{"formula": "monoclinic HfO2(001) (aminated, bridging NH2: 3.8 nm⁻², bridging OH: 3.8 nm⁻²)", "case": "reaction O-H* + Ru(EtCp)2 → O-Ru(EtCp)* + EtCpH (Ru(EtCp)2 = bis(ethylcyclopentadienyl)ruthenium), 1.06 nm² cell", "xc": "r2SCAN+rVV10", "remark": "the slab has a lower form", "Ru–O bond length of the newly formed bond in the product [angstrom]": 2.09}
{"formula": "amorphous InGaZnO4 surface with an OH density of 6.9 nm⁻²", "case": "reaction Ru(PhEt)(Et-chd) → Ru(PhEt)* + Et-chd (Ru(PhEt)(Et-chd) = (1-ethyl-1,4-cyclohexadiene)(ethylbenzene)ruthenium), 1.16 nm² cell", "xc": "r2SCAN+rVV10", "remark": "one patch of a glass that a learned potential made; the slab has a lower form", "Ru–O bond length of the newly formed bond in the product [angstrom]": 1.94}